formula  symmetry  system  theory  remark  γ_surf [J/m^2]
FePd3(100)  I4/mmm, no. 139  5.8 Å slab  BLYP  doubtful: it includes the strain energy of another functional's geometry  1.17